DFT results

crystal & system & method & remark & segregation energy at the most stable site, relative to a substitutional site in bulk MoSi2 (negative = favorable segregation) [eV] \\
\hline
C substituting for Si at the coincidence interface of tetragonal MoSi2(110) with bilayer graphene & solute density one per 0.71 nm², 4:13 coincidence cell, 13.9° rotation, graphene strained by 2.1% and 1.8% & RPBE+D4 & not checked against measurements; an idealized interface, with no sites tried inside the graphene & -1.47 \\